Calculated properties

Calculations on Cr3MoNb2 (space group #166) (-1% (0001) biaxial strain) with PET-OMat-S (machine-learned potential) yield an atomic volume of 14.7 Å³/atom.